Simulation summary

crystal; space group; system; method; remark; result
gaseous NCl; -; name: nitrogen monochloride; ωB97M-V without VV10//ωB97X-D3(BJ); not checked against measurements; electronic contribution to the mean static polarizability 3.41 Å3
Rh + Ta system (two neutral atoms in free space); -; lowest electronic state found, relative to the separated-atom limit; scalar-relativistic MP2; not checked against measurements; interatomic potential at 1 Å 215.2 eV
gaseous Sc(cyclo[C(CH2)CHCHCHCH])(MeCp)2; -; -; ωB97M-V//ωB97X-D3(BJ); -; lowest-energy spin multiplicity 2
Ge-Si bond breaking by OH⁻(aq) in SiGe modeled as a GeH₂(SiH₃)-SiH₃ cluster; -; explicit solvation by 3 extra waters, 1 molar etchant, direct channel, not via an adduct; LC-ωPBE-D3(BJ)/SMD//B3LYP-D4; "this method missed its lab check; the change with temperature is unreliable; ωB97M-V's barriers for Ge and SiGe are far above those from measured etch rates"; common logarithm of the transition-state theory (TST) rate per bond per second in 1 molar etchant at 80 °C -8.5
4H-SiC; P63mc; Ir on Si's site, 4H polytype, hexagonal (h) Si site, charge +1; HSE06 (partly with r2SCAN force constants) + T-matrix; "not checked against measurements; the defect's scattering is probably a little low; a weak resonance can come from the cell's size; from a small supercell, whose images affect the defect strongly"; ν_res for phonon scattering 3.4 THz
α-Al2O3; R-3c; Hf on Al's site, net spin 0 μB at charge -1 and 1 μB at charge -2; HSE06; such barriers missed their lab check, and real ones can be far lower; "electron capture barrier E_b (classical, CCD, initial charge state q = -1) 0.26 eV; Marcus activation energy for electron capture by the defect in charge state -1 0.25 eV"
amorphous multicomponent oxide with In, Ga and Zn cations in a mole ratio of 1:2:1; -; O atom (neighbours Zn at 1.93 Å (which has 4 O), Zn at 1.94 Å (4 O), Zn at 2.01 Å (4 O), Ga at 2.02 Å (5 O)), undefected host, quenched structure no. 4, broadening width 1 eV, energies corrected to reproduce the experimental peak in ZnO; LAK with a full core hole on r2SCAN geometries; "not checked against measurements; a learned potential made the glass"; "σ_peak (O K-edge absorption, 1st of 3 peaks) 1.04 Mb; X-ray absorption cross-section σ at the 2nd of 3 O K-edge peaks 0.98 Mb; σ_peak (O K-edge XAS, peak 3 of 3) 0.53 Mb"
amorphous indium gallium oxide with an atomic In:Ga ratio of 1:1; -; "In atom (neighbours O at 2.08, 2.18, 2.20, 2.31 and 2.34 Å; H at 1.81 Å; nearest metal Ga at 3.10 Å; 1.81 Å from the defect) at an O vacancy holding one H (charge +1; as H on metal; the missing O was bonded to 3 In; nearest metals In at 2.0 Å, In at 2.2 Å, In at 2.5 Å, Ga at 3.4 Å and In at 3.4 Å)"; r2SCAN ΔSCF; "not checked against measurements; a learned potential made the glass; without the cell's charged background, about 0.2 eV higher per unit of positive charge"; XPS chemical shift ΔE_b of the In 3d level relative to its mean in the defect-free film 0.31 eV
P substituting for Al at the Σ5 (310)[001] symmetric tilt grain boundary in CsCl-type NiAl; -; one solute atom per 0.78 nm²; PBEsol; not checked against measurements; energy change on moving the solute from a substitutional site in bulk NiAl to the most stable segregation site -0.72 eV
gas-phase reaction SnI2 → SnI + I; -; -; a collision-limit estimate on PBE0-D3(BJ); "not checked against measurements; spin-orbit coupling is treated only roughly"; "upper-bound log10 k(p→∞) at 200 °C, with k in s⁻¹ -12.8; upper-bound log10 k(p→∞) at 300 °C, with k in s⁻¹ -7.8; upper-bound log10 k(p→∞) at 400 °C, with k in s⁻¹ -4.3"
hydroxylated (111) facet of bixbyite-structured Y₂O₃ with 3.1 bridged OH groups/nm²; -; band of the O-H stretch of OH bonded to three Y (6 modes per cell), cell area 1.9 nm²; r2SCAN+rVV10; such values missed their lab check in r2SCAN+rVV10; "lower end of the band's harmonic frequency range 3806 cm^-1; highest harmonic frequency in the band 3812 cm^-1"
t-ZrO₂:Sr (P42/nmc) with 3.12% Sr on the cation sublattice and 1.56% charge-compensating V_O on the O sublattice; -; in-plane cell vectors of the polar phase's (001) plane scaled by -1% biaxial strain, own orientation of lowest energy, one special quasi-random Zr₃₁SrO₆₃ cell; HSE06 on r2SCAN+rVV10 geometries; not checked against measurements; "HOMO offset relative to the polar Pca2_1 film, with levels aligned at the anions -0.05 eV; conduction-band offset relative to the polar Pca21 film (anion-aligned) 0.35 eV"
gas-phase reaction Ru(mmp)3 → Ru(mmp)2 + mmp; -; mmp: 1-methoxy-2-methyl-2-propoxo; a collision-limit estimate on r2SCAN-D4//PBE0-D3(BJ); not checked against measurements; "upper-bound log10 k(p→∞) at 200 °C, with k in s⁻¹ -9.7; upper-bound log10 k(p→∞) at 300 °C, with k in s⁻¹ -4.2; upper-bound log10 k(p→∞) at 400 °C, with k in s⁻¹ -0.4"
w-ZnO with 4.17% Se on the anion sublattice; -; variable-cell relaxation to zero stress, Zn₄₈O₄₆Se₂ supercell; r²SCAN; the same calculation in r2SCAN+rVV10 missed its lab check; "ε∞ (E ⊥ c) 4.49; ε_∞ parallel to c 4.63"
anti-aligned bilayer HfS₂ under interlayer sliding (initial stacking AbC AcB, final stacking AbC BaC); -; strain: -2% biaxial, stacking order: bottom → top, anions: uppercase; r2SCAN+rVV10; not checked against measurements; "E_DW (shear wall, FK model) 0.694 eV/nm; line energy of a tensile domain wall in the Frenkel-Kontorova model 1.102 eV/nm; tensile soliton width (Frenkel-Kontorova model) 8.04 nm"
gas-phase electron-impact dissociative ionization e + HNSi → NH⁺ + Si + 2e; -; parent molecule: iminosilylene; r2SCAN-D4//ωB97X-D3(BJ); "not checked against measurements; a ground state's spin is unsure"; E_th (thermochemical, 0 K) 19.94 eV
zinc-blende GeSi; F4̄3m; point defect Co_Ge; DD-RSH-CAM; "a charge may not be stable; this method missed its lab check"; lower end of the stable charge-state range -2 e
reaction MoHCp(CO)3* + H* → MoCp(CO)3* + H2* on Mo(110); -; -; RPBE//rev-vdW-DF2; this method puts whole depositions too far uphill; reaction energy at infinite separation of the adsorbed species -0.18 eV
H₂O₂/fluorinated rutile-TiO₂(110) (F_t 5.2 nm⁻², F_br 5.2 nm⁻²); -; molecular adsorbate, areal density 0.87 nm⁻²; RPBE-D3//r2SCAN+rVV10; "not checked against measurements; depends on the slab's thickness; the surface is metastable, as it has a lower form"; E_ad (negative values indicate attraction to the surface) -0.14 eV
hydroxyl-covered m-HfO₂(1̄11) with terminal OH at 2.3/nm², bridging OH at 2.3/nm² and H₂O at 2.3/nm²; -; "O atom (in CHO2; bonded to C, and to Hf of the surface) of reacted HCOOH (split into CHO2 (on Hf) and H (on O)), adsorbed at a surface density of 0.76 × 10¹⁴ per cm²"; r2SCAN on r2SCAN+rVV10 geometries; other products may be lower; "Bader atomic charge q(O) in the electronic ground state -1.25 e; Bader charge of O with the core hole (hole charge included) -0.72 e; gain in QTAIM electron population of the adsorbate due to the core hole (exaggerates the charge transfer) 0.19"
Cu single atom + V_S(top) in free-standing 1H-NbS₂ monolayer; -; at the first-order saddle point of the penetration path; rev-vdW-DF2; -; deformation energy of the sheet 2.94 eV
Rh(CH₂CHCHCH₂)* + O* → Rh(CH₂CHCCH₂)* + OH* on Rh(111); -; -; harmonic transition-state theory on optB88-vdW//rev-vdW-DF2; the same calculation in rev-vdW-DF2 missed its lab check on barriers; "base-10 logarithm of the per-site forward rate constant in s⁻¹ at 200 °C and unit coverages -0.5; base-10 logarithm of the per-site forward rate constant in s⁻¹ at 300 °C and unit coverages 1.8; base-10 logarithm of the per-site forward rate constant in s⁻¹ at 400 °C and unit coverages 3.5; log10 of the reverse rate constant in s⁻¹ at 300 °C, per site at unit coverages 3.4"
adsorbate-free TiN(100) paired with non-crystalline SiO₂ bearing 4.1 OH per square nanometre; -; "initial uptake of tricarbonyl(trimethylenemethane)ruthenium after the inhibitor benzotriazole (100 Pa; a layer with a one-molecule gap in each cell wherever it stays), P_prec = 10 Pa"; transition-state theory on optB88-vdW//r2SCAN+rVV10 (no better than guessing on published processes); "r2SCAN+rVV10 missed its lab check on sticking probabilities; first steps on ideal surfaces, not a film's selectivity; one patch of a glass that a learned potential made; the limits are for a further step that takes 1 s or no time; the reference surface relaxed to a lower form; the slab has a lower form; this approach missed its lab check on selectivity; uptake on SiO2 may be too low; uptake on TiN(100) is rough"; "lower limit of the base-10 logarithm of the rate of uptake on TiN(100) relative to that on SiO₂ at 350 °C -19.7; upper limit of the common logarithm of the ratio of the uptake rate on the (100) surface of TiN to that on SiO₂ at 350 °C -16.2"
the aqueous cleavage of the Si-Si bond of Si(OH)3-SiH3 (a cluster model of silicon) by HF; -; 1 further explicit water, etchant at 1 mol/L, associative path; ωB97M-V/C-PCM//B3LYP-D4; "this method missed its lab check; the change with temperature is unreliable"; common logarithm of the transition-state theory (TST) rate per bond per second in 1 molar etchant at 80 °C -4.6